DFT results

Crystal & Case & Method & Remark & Result \\
\hline
near-interface H interstitial in SiO2/Si(110) & 0.0 Å into the Si from interface 2, bonded to 1 O at charge +1, bonded to 1 Si at charge -1 & DFT-r2SCAN & one site in one model; its depth differs with its charge; the same calculation in HSE06 missed its lab check & defect level (+1/-1) above EV of silicon 0.52 eV \\
N vacancy with added 2 H near the interface of Si3N4 on Si(001) & 0.1 Å into the Si from interface 1 & TASK & one site in one model; the same calculation in HSE06 missed its lab check & defect level (+1/0) above EV of silicon 0.24 eV \\